Calculated properties

amorphous form of InGaZnO₄, O atom (bonded to 2 In, 1 Ga and 1 Zn; 2.82 Å from the defect) at interstitial H (charge -1; as a hydroxyl; nearest metals Ga at 2.3 Å, In at 2.8 Å, In at 2.9 Å, In at 3.2 Å and In at 3.3 Å) / HSE06 on r2SCAN geometries (remark: such values missed their lab check; a learned potential made the glass; it may ionize in a larger cell; metals trap two of the electrons, and in HSE06 such forms are almost never as stable as charge +1) / C_Q(¹⁷O) 2.48 MHz